r2SCAN gives an O atom (bonded to 2 In, 1 Ga and 1 Zn; 3.57 Å from the defect) at an O vacancy holding two H (charge +2; as one H on metal and a hydroxyl; the missing O was bonded to 1 In, 1 Ga and 1 Zn; nearest metals In at 2.0 Å, Ga at 2.0 Å, Zn at 2.5 Å, Zn at 2.9 Å and Ga at 2.9 Å) in amorphous phase of InGaZnO4 (3 K/ps quench) (remark: not checked against measurements; a learned potential made the glass; without the cell's charged background, about 0.2 eV higher per unit of positive charge; with the core hole its sign may differ) an initial-state O 1s binding energy relative to the average for oxygen in the defect-free film of 0.09 eV and an initial-state O 1s core-level shift (CLS) from the same atom's binding energy in the pristine structure of -0.10 eV.